First-principles data

1. β-Ga$_2$O$_3$, interstitial Ga neighboring Ga-site Ca, +1 charge state, spin-1/2, at the Ga site with 6 O neighbors at an average distance of 2.00 Å, near-C1 symmetry: DFT-HSE06 (remark: this charge is never the stable one) spin population summed over all Ca atoms 0.00 electrons, spin population summed over all Ga atoms 0.51 electrons, spin population summed over all O atoms 0.49 electrons